* TaNb3Au2 (Amm2), on the lattice of TaMo3Au2: DFT (r2SCAN) density of electronic states g(E) within roughly 0.2 eV on either side of the Fermi level 0.524 states/eV per atom
* Ca2TeCl2 (P-3m1): WC bulk modulus 39 GPa
* TiIrRhAl (No. 119): DFT (PBEsol) heat of formation -1.00 eV per atom
* K$_2$CdGeO$_4$ (No. 82): DFT (PBEsol) computed minimum direct band gap 2.477 eV